Calculated properties

TaNb4Sb4 (I4/m), (210) surface | DFT (r2SCAN) (remark: perhaps lowered by a distortion) | E_surf: 0.95 J m⁻²